Within PBEsol on r2SCAN geometries, sodium diffusion via vacancies in ScAl in Pm-3m (on Sc's site, paired with a vacancy of Sc, rich limits set by the pure elements or spontaneous vacancies, ignoring other compounds) (remark: the same calculation in r2SCAN missed its lab check; the whole cell distorts, so it may depend on the cell's size; an upper bound; diffusion in real samples may be far faster) is found to have a diffusion activation energy at the equilibrium vacancy concentration under Sc-rich conditions of 3.02 eV and a diffusion activation energy at the equilibrium vacancy concentration under Al-rich conditions of 2.08 eV.

Sc migration by the vacancy mechanism in Ni2Al3 in P-3m1 (starting from Sc on Ni's site and a vacancy of Ni, whose lowest pair has Sc moved to Al's site, rich limits set by the pure elements or spontaneous vacancies, ignoring other compounds) was studied in r²SCAN (remark: this method missed its lab check; may not be converged with the cell's size; an upper bound; diffusion in real samples may be far faster), where its diffusion activation energy at the equilibrium vacancy concentration under Ni-rich conditions equals 2.97 eV and its diffusion activation energy at the equilibrium vacancy concentration under Al-rich conditions equals 1.38 eV.

Manganese diffusion via vacancies in ZrC in Fm-3m (on C's site, paired with a vacancy of C, rich limits set by the pure elements or spontaneous vacancies, ignoring other compounds) was studied in r²SCAN (remark: this method missed its lab check; a lower path may be missing; diffusion in real samples may be far faster), where its diffusion activation energy at the equilibrium vacancy concentration under Zr-rich conditions equals 2.18 eV and its diffusion activation energy at the equilibrium vacancy concentration under C-rich conditions equals 3.32 eV.

Iron diffusion via vacancies in Hf in P6_3/mmc (on Hf's site, paired with a vacancy of Hf) was studied in RPBE on r2SCAN geometries (remark: the same calculation in r2SCAN missed its lab check on differences between solutes), where its activation energy of diffusion with equilibrium vacancies equals 2.86 eV and its activation energy for diffusion with a frozen-in vacancy concentration equals 0.61 eV.

Within r²SCAN, In migration by the vacancy mechanism in Nb4N3 in I4/mmm (on Nb's site, paired with a vacancy of Nb, rich limits set by the pure elements or spontaneous vacancies, ignoring other compounds) (remark: this method missed its lab check; diffusion in real samples may be far faster) is found to have a diffusion activation energy at the equilibrium vacancy concentration under Nb-rich conditions of 4.92 eV and a diffusion activation energy at the equilibrium vacancy concentration under N-rich conditions of 3.29 eV.

Within PBEsol on r2SCAN geometries, gallium diffusion via vacancies in RuTi in Pm-3m (on Ru's site, paired with a vacancy of Ru, rich limits set by the pure elements or spontaneous vacancies, ignoring other compounds) (remark: the same calculation in r2SCAN missed its lab check; an upper bound; diffusion in real samples may be far faster) is found to have a diffusion activation energy at the equilibrium vacancy concentration under Ru-rich conditions of 6.78 eV and a diffusion activation energy at the equilibrium vacancy concentration under Ti-rich conditions of 5.27 eV.

Within RPBE on r2SCAN geometries, calcium diffusion via vacancies in Zr in P6_3/mmc (on Zr's site, paired with a vacancy of Zr) (remark: the same calculation in r2SCAN missed its lab check on differences between solutes) is found to have an activation energy of diffusion with equilibrium vacancies of 2.57 eV and an activation energy for diffusion with a frozen-in vacancy concentration of 0.51 eV.

Manganese diffusion via vacancies in RhAl in Pm-3m (on Al's site, paired with a vacancy of Al, rich limits set by the pure elements or spontaneous vacancies, ignoring other compounds) was studied in optB86b-vdW on r2SCAN geometries (remark: the same calculation in r2SCAN missed its lab check; diffusion in real samples may be far faster), where its diffusion activation energy at the equilibrium vacancy concentration under Rh-rich conditions equals 2.61 eV and its diffusion activation energy at the equilibrium vacancy concentration under Al-rich conditions equals 4.34 eV.

Bismuth diffusion via vacancies in NiAl in Pm-3m (on Al's site, paired with a vacancy of Al, rich limits set by the pure elements or spontaneous vacancies, ignoring other compounds) was studied in optB86b-vdW on r2SCAN geometries (remark: the same calculation in r2SCAN missed its lab check; an upper bound; diffusion in real samples may be far faster), where its diffusion activation energy at the equilibrium vacancy concentration under Ni-rich conditions equals 2.16 eV and its diffusion activation energy at the equilibrium vacancy concentration under Al-rich conditions equals 3.22 eV.

Antimony diffusion via vacancies in HfN in Fm-3m (on N's site, paired with a vacancy of N, rich limits set by the pure elements or spontaneous vacancies, ignoring other compounds) was studied in RPBE on r2SCAN geometries (remark: the same calculation in r2SCAN missed its lab check; diffusion in real samples may be far faster), where its diffusion activation energy at the equilibrium vacancy concentration under Hf-rich conditions equals 2.60 eV and its diffusion activation energy at the equilibrium vacancy concentration under N-rich conditions equals 3.36 eV.

Within PBEsol on r2SCAN geometries, Ni migration by the vacancy mechanism in NbN in P-6m2 (on Nb's site, paired with a vacancy of Nb, rich limits set by the pure elements or spontaneous vacancies, ignoring other compounds) (remark: the same calculation in r2SCAN missed its lab check; diffusion in real samples may be far faster) is found to have a diffusion activation energy at the equilibrium vacancy concentration under Nb-rich conditions of 5.99 eV and a diffusion activation energy at the equilibrium vacancy concentration under N-rich conditions of 3.32 eV.

Be migration by the vacancy mechanism in Ti2AlC in P63/mmc (on Al's site, paired with a vacancy of Al) was studied in RPBE on r2SCAN geometries (remark: the same calculation in r2SCAN missed its lab check; diffusion in real samples may be far faster), where its activation energy of diffusion with equilibrium vacancies, referenced to bulk Al equals 3.54 eV.

Diffusion of the Be_Ti-V_Ti complex in Ti2CN in I4_1/amd (an ordered alloy) was studied in r²SCAN (remark: this method missed its lab check; diffusion in real samples may be far faster), where its activation energy of diffusion with equilibrium vacancies, referenced to bulk Ti equals 9.05 eV.

Within RPBE on r2SCAN geometries, zinc diffusion via vacancies in RuSi in Pm-3m (on Ru's site, paired with a vacancy of Ru, rich limits set by the pure elements or spontaneous vacancies, ignoring other compounds) (remark: the same calculation in r2SCAN missed its lab check; an upper bound; diffusion in real samples may be far faster) is found to have a diffusion activation energy at the equilibrium vacancy concentration under Ru-rich conditions of 4.30 eV and a diffusion activation energy at the equilibrium vacancy concentration under Si-rich conditions of 3.83 eV.

Rhodium diffusion via vacancies in CoSi2 in Fm-3m (starting from Rh on Si's site and a vacancy of Si, whose lowest pair has Rh moved to Co's site, rich limits set by the pure elements or spontaneous vacancies, ignoring other compounds) was studied in r²SCAN (remark: this method missed its lab check; an upper bound; a lower path may be missing; diffusion in real samples may be far faster), where its diffusion activation energy at the equilibrium vacancy concentration under Co-rich conditions equals 2.90 eV and its diffusion activation energy at the equilibrium vacancy concentration under Si-rich conditions equals 3.52 eV.

Potassium diffusion via vacancies in RhSi in Pnma (on Si's site, paired with a vacancy of Si, axes b < a < c, rich limits set by the pure elements or spontaneous vacancies, ignoring other compounds) was studied in r²SCAN (remark: this method missed its lab check; diffusion in real samples may be far faster), where its diffusion activation energy at the equilibrium vacancy concentration under Rh-rich conditions equals 2.00 eV and its diffusion activation energy at the equilibrium vacancy concentration under Si-rich conditions equals 3.69 eV.